DFT results

Q: What does r2SCAN+rVV10 give for the band of the bend of OH bonded to three La (the highest in wavenumber of 4 such; one mode per cell) at the reacting site after the step O-H* + O-HfCl3* → (O)2HfCl2* + HCl (earlier: HfCl4 binds at O-H and loses Cl as HCl) on hydroxylated hexagonal La2O3(0001), with 10.0 OH per nm² (1.2 nm² cell) (remark: such values missed their lab check in r2SCAN+rVV10; one of several forms of this termination; the product may have lower forms)?
A: The vibrational frequency in the harmonic approximation is 849 cm⁻¹ and the harmonic vibrational frequency upon H-to-D isotopic substitution is 619 cm⁻¹.

Task: estimate the r2SCAN+rVV10 result for the band of the N-H stretch of NH bonded to three Al (one mode per cell) at the reacting site after the step N-H* + N-Hf(NH2)3* → (N)2Hf(NH2)2* + NH3 (earlier: HfCl4 binds at N-H and loses Cl as HCl, then NH3 replaces the grafted group's Cl with NH2, releasing HCl (three times)) on AlN(10-10), with one NH2 on each top Al and one H on each top N (0.9 nm² cell) (remark: the product may have lower forms).
Answer: vibrational frequency in the harmonic approximation 3357 cm⁻¹, ν_anh (Morse estimate) 3192 cm⁻¹ and harmonic vibrational frequency upon H-to-D isotopic substitution 2451 cm⁻¹

Task: estimate the RPBE at r2SCAN's lattice result for the magnesium-germanium pair (Mg_Ga–Ge_Ga) in GaN (gallium nitride) (charge 0, C1 symmetry, local vibrational mode: the 3rd highest of 4, in a phonon gap) (remark: its lab check passed, but had no case like this).
Answer: vibrational frequency in the harmonic approximation 362 cm⁻¹

Q: What does RPBE give for a vacancy of Mo next to interstitial H in 2H-MoS2 [P63/mmc] (2H polytype, at the measured lattice, charge -3, Cs symmetry, local vibrational mode: the 2nd highest of 3, a bend or wag of H across its bond to S) (remark: the structure may be metastable in r2SCAN)?
A: The vibrational frequency in the harmonic approximation is 663 cm⁻¹.

Task: estimate the DFT-PBEsol result for the band of the bend of OH bonded to In and Zn (the lower in wavenumber of 2 such; one mode per cell) at the reacting site before the step O-H* + O-SiH2(NHtBu)* → (O)2SiH2* + tBuNH2 (earlier: SiH2(NHtBu)2 binds at O-H and loses NHtBu as tBuNH2) on amorphous InGaZnO₄ with 6.9 OH/nm² (1.2 nm² cell) (remark: such values missed their lab check in r2SCAN+rVV10; one small patch, and a learned potential made the glass; less sure, as it couples to atoms that were held).
Answer: vibrational frequency in the harmonic approximation 700 cm⁻¹

Q: What does r2SCAN+rVV10 give for the band of the skeletal bend at N bonded to two C and Hf (mixed with the symmetric N-C stretch of CH2 bonded to C and N; rock of CH3 bonded to C; the highest in wavenumber of 3 such; one mode per cell) at the reacting site after the step Si-H* + Hf(NEt2)4 → Si-Hf(NEt2)3* + HNEt2 on Si(100)-(2×1), with one H on each dimer atom (1.2 nm² cell) (remark: the product may have lower forms)?
A: The vibrational frequency in the harmonic approximation is 569 cm⁻¹ and the harmonic vibrational frequency upon H-to-D isotopic substitution is 500 cm⁻¹.

Q: What does DFT-PBEsol give for the band of the wag of NH2 bonded to Hf and Si (mixed with the twist of NH2 bonded to Hf and Si; the highest in wavenumber of 4 such; one mode per cell) at the reacting site after the step N-H* + HfI4 → N-HfI3* + HI on β-Si3N4(0001) with 6.0 NH2 and 6.0 NH per nm² (1.5 nm² cell) (remark: such values missed their lab check in r2SCAN+rVV10; the product may have lower forms)?
A: The vibrational frequency in the harmonic approximation is 1057 cm⁻¹.

Task: estimate the rev-vdW-DF2 result for the band of the torsion of CH3 bonded to Si (mixed with the motion of the slab's own bonds; the higher in wavenumber of 2 such; one mode per cell) at the reacting site after the step SiMe3Cl → SiMe3* + Cl* on bare α-Al₂O₃(0001) slab (1.4 nm² cell) (remark: such values missed their lab check in r2SCAN+rVV10; other bonds also changed, which the equation doesn't show; the product may have lower forms; less sure, as it couples to atoms that were held).
Answer: vibrational frequency in the harmonic approximation 388 cm⁻¹